## triclinic copper silver lead telluride CuAg3Pb2Te6 [P1, no. 1]
AM05 results
remark: doubtful: it includes the strain energy of another functional's geometry
mixing energy relative to Cu2PbTe3 and Ag2PbTe3 in the Imm2 structure: -0.515 meV/atom